Cr3IrN (Pm-3m)
functional: DFT (r2SCAN)
interband ε2 (0.5 eV): 44
interband ε2 (0.75 eV): 53
interband ε2 (1 eV): 38
interband ε2 (1.25 eV): 33
interband ε2 (1.5 eV): 30
interband ε2 (2 eV): 24

BaRu2P2 (I4/mmm)
functional: DFT (r2SCAN)
interband ε2 (0.5 eV): 5.2
interband ε2 (0.75 eV): 8.1
interband ε2 (1 eV): 13
interband ε2 (1.25 eV): 14
interband ε2 (1.5 eV): 17
interband ε2 (2 eV): 14

Sc₄AsP₂Se (#10)
functional: DFT (r2SCAN)
interband ε2 (0.5 eV): 2.6
interband ε2 (0.75 eV): 0.87
interband ε2 (1 eV): 2.4
interband ε2 (1.25 eV): 5.1
interband ε2 (1.5 eV): 7.6
interband ε2 (2 eV): 8.6

Ca2Pt4Ga3As (P-4m2)
functional: DFT (r2SCAN)
interband ε2 (3 eV): 6.9
interband ε2 (5 eV): 6.3

AuRhSe₄ (#12)
functional: DFT (r2SCAN)
interband ε2 (0.5 eV): 14
interband ε2 (0.75 eV): 20
interband ε2 (1 eV): 29
interband ε2 (1.25 eV): 34
interband ε2 (1.5 eV): 34
interband ε2 (2 eV): 27

Pt₁₂GaSn₃ (#123)
functional: DFT (r2SCAN)
interband ε2 (0.5 eV): 15
interband ε2 (0.75 eV): 14
interband ε2 (1 eV): 20
interband ε2 (1.25 eV): 31
interband ε2 (1.5 eV): 31
interband ε2 (2 eV): 44

Sc₄GeSe₃ (#65)
functional: DFT (r2SCAN)
interband ε2 (0.5 eV): 9.9
interband ε2 (0.75 eV): 6.1
interband ε2 (1 eV): 4.3
interband ε2 (1.25 eV): 4.9
interband ε2 (1.5 eV): 5.7
interband ε2 (2 eV): 8.4

RuPt7 (Fm-3m)
functional: DFT (r2SCAN)
interband ε2 (3 eV): 11
interband ε2 (5 eV): 4.6

AcScZn₂Al₂ (#164)
functional: DFT (r2SCAN)
interband ε2 (0.5 eV): 34
interband ε2 (0.75 eV): 25
interband ε2 (1 eV): 23
interband ε2 (1.25 eV): 19
interband ε2 (1.5 eV): 19
interband ε2 (2 eV): 21

Hf₂NbTe (#123)
functional: DFT (r2SCAN)
interband ε2 (3 eV): 15
interband ε2 (5 eV): 12

La₃Te₂S (#12)
functional: r²SCAN+rVV10
interband ε2 (0.5 eV): 53
interband ε2 (0.75 eV): 40
interband ε2 (1 eV): 23
interband ε2 (1.25 eV): 8.8
interband ε2 (1.5 eV): 4.9
interband ε2 (2 eV): 2.8

BaPt₃P (#129)
functional: DFT (r2SCAN)
interband ε2 (0.5 eV): 24
interband ε2 (0.75 eV): 30
interband ε2 (1 eV): 23
interband ε2 (1.25 eV): 23
interband ε2 (1.5 eV): 21
interband ε2 (2 eV): 21